DFT results

With HSE06, we obtain for AlCa2SrO4F (space group No. 140) a calculated band gap of 6.45 eV.
With r2SCAN+rVV10, we obtain for Bi4Pb3Pd3 (space group No. 87) a shear modulus of 19 GPa and a Young's modulus E of 51 GPa.
With r²SCAN, we obtain for a (310) slab of A15 GaMo3 (space group No. 223) a surface energy γ of 2.93 J/m².
Calculations on a (102) slab of Pd5Ni (space group No. 129) with r²SCAN yield an E_vac − EF of 4.77 eV.